Simulation summary

Crystal  Symmetry  Theory  Shear modulus (VRH average) [GPa]  Young's modulus (Voigt–Reuss–Hill average) [GPa]  Poisson's ratio (Hill)  Longitudinal acoustic velocity (polycrystalline average) [km/s]  Aggregate shear-wave velocity VS [km/s]  Debye temperature (elastic) [K]
Ta3VC4  Pmmm  PET-OMAD-S (machine-learned potential)  167.1  423.0  0.266  6.417  3.625  548.6